Calculated properties

With optB88-vdW//rev-vdW-DF2, we obtain for BH₂OC(CH₃)(CHC(CH₃)(O))* → BHOC(CH₃)(CHC(CH₃)(O))* + H* on Ru(101̄5) (remark: the same calculation in rev-vdW-DF2 missed its lab check) an activation barrier from the adsorbed reactant of 0.09 eV and an energy of the transition state relative to the gas-phase reactant of -2.83 eV.